First-principles data

4H-SiC (P63mc), Pt on Si's site, 4H polytype, charge -1, spin 3/2, on the hexagonal site of Si, about C3v symmetry, nucleus: Pt with 4 C at 2.07 to 2.09 Å, part of the defect and with the most spin by HSE06 (remark: transition-metal guests' couplings missed their lab check; much of the isotropic part may be the PAW potential's error; the orbital term is left out, and may be large) -> platinum-195 hyperfine interaction principal value of least magnitude -506 MHz, intermediate-magnitude principal value of the ¹⁹⁵Pt hyperfine tensor -506 MHz, ¹⁹⁵Pt principal hyperfine coupling constant (largest in magnitude) -527 MHz, core contribution to the ¹⁹⁵Pt Fermi-contact term (A1c) -461 MHz